* TaMoS4 [P-6m2], -1.5% biaxial strain in the (0001) plane: PBE+D3(BJ) average volume per atom 17.6 Å3/atom